DFT results

Formula	Symmetry	Case	Method	Result
PdCu8	-	(100) surface slab, around 12 Å thick, {110} surface in the parent cubic setting, substitutional Zn on the outermost Cu sites	PBEsol	⟨dNN⟩ 2.497 Å; z_max − z_min of the atomic positions 10.18 Å; first-neighbor distance from a substitutional site to the film's host atoms 2.517 Å
Ba2Cu3O5 (100)	Cmmm	4.0 Å thick	r2SCAN	⟨dNN⟩ 2.006 Å; film thickness measured between the outermost atomic centers 3.202 Å; min. internuclear distance 1.826 Å
In2Ga2Se5Te	Cm	nanosheet, 2-layer	r2SCAN+D3(BJ)	⟨dNN⟩ 2.475 Å; z_max − z_min of the atomic positions 16.61 Å; mean spacing of neighbouring layers 9.889 Å
Nb2Pd	Fmmm	(100) surface, 7.2 Å film	r2SCAN	⟨dNN⟩ 2.729 Å; film thickness measured between the outermost atomic centers 5.487 Å; min. internuclear distance 2.724 Å
Nb2CrRuN2 (110)	P4mm	6.4 Å thick	r2SCAN	⟨dNN⟩ 2.065 Å; film thickness measured between the outermost atomic centers 4.586 Å; min. internuclear distance 1.956 Å
U2Pd2Sn (100)	P4/mbm	3.7 Å thick	PBEsol	⟨dNN⟩ 2.738 Å; film thickness measured between the outermost atomic centers 2.748 Å; min. internuclear distance 2.608 Å
Ni3ZnAl2 (110)	P4/mmm	4.1 Å thick	r2SCAN	⟨dNN⟩ 2.434 Å; film thickness measured between the outermost atomic centers 2.310 Å; min. internuclear distance 2.415 Å
Rh3Sn4 (100)	C2/m	6.3 Å thick	r2SCAN	⟨dNN⟩ 2.612 Å; film thickness measured between the outermost atomic centers 4.857 Å; min. internuclear distance 2.577 Å
Ni2AuCu8 (001)	C2/m	5.5 Å thick	r2SCAN	⟨dNN⟩ 2.445 Å; film thickness measured between the outermost atomic centers 4.921 Å; min. internuclear distance 2.416 Å
CaMg4Ag2 (001)	P4_2/mnm	6.8 Å thick	r2SCAN	⟨dNN⟩ 2.840 Å; film thickness measured between the outermost atomic centers 4.475 Å; min. internuclear distance 2.742 Å
Pt5In2 (110)	Cccm	11.9 Å thick	r2SCAN	⟨dNN⟩ 2.724 Å; film thickness measured between the outermost atomic centers 10.63 Å; min. internuclear distance 2.690 Å
NaCdAs (001)	Pnma	4.0 Å thick	r2SCAN	⟨dNN⟩ 2.728 Å; film thickness measured between the outermost atomic centers 2.764 Å; min. internuclear distance 2.636 Å